Task: estimate the DD-r2SCAN result for a hydrogen interstitial defect paired with a strontium-for-hafnium substitution in m-hafnium oxide (net spin 0 μB at charge +1 and 1 μB at charge 0) (remark: one charge is never the lowest (negative U); such values missed their lab check).
Answer: effective phonon energy at charge +1, +1/0 configuration coordinate 41 meV, reorganization energy in charge state 0, from the optimized geometry of charge state +1 4.40 eV, S<sub>HR</sub> in charge state 0, from the geometry of charge state +1 150 and effective phonon energy at charge 0, +1/0 configuration coordinate 29 meV

Q: What does DD-r2SCAN give for a potassium-for-zinc substitution in zincite (zinc oxide) (net spin 1 μB at charge 0 and 0 μB at charge -1) (remark: such values missed their lab check)?
A: The effective phonon energy at charge 0, 0/-1 configuration coordinate is 22 meV, the reorganization energy in charge state -1, from the optimized geometry of charge state 0 is 1.03 eV, the S<sub>HR</sub> in charge state -1, from the geometry of charge state 0 is 32, the effective phonon energy at charge -1, 0/-1 configuration coordinate is 28 meV and the emission linewidth at 0 K for electron capture by the 0 charge state is 0.45 eV.